Simulation summary

Q: What does r2SCAN+rVV10 give for Mg4MnTe5 (space group I-4)?
A: The mean Bader charge (Mg) is 1.60 e, the mean Bader charge (Mn) is 0.99 e and the mean Bader charge (Te) is -1.48 e.